DFT results

With r2SCAN+rVV10, we obtain for a short-circuited W(110)/Hf0.5Zr0.5O2(001)/W(110) capacitor with a polar Pca2_1 film (8 cation planes thick, ordered alloy, bcc W strained to fit the film, abrupt single-domain model, polarization counted from cubic fluorite, with 1/2 N added for each outermost cation at its top interface, polarized away from the top interface, at the interface that the polarization points away from) (remark: not checked against measurements) a density of atomic contacts across the interface between film-side Hf and electrode-side W of 12.6 per nm², a minimum distance between Hf in the film and W in the electrode of 3.05 Å, an average contact length d_avg from hafnium in the film to tungsten in the electrode of 3.54 Å, a density of atomic contacts across the interface between film-side Zr and electrode-side W of 12.6 per nm², a minimum distance between Zr in the film and W in the electrode of 3.13 Å and an average contact length d_avg from zirconium in the film to tungsten in the electrode of 3.52 Å.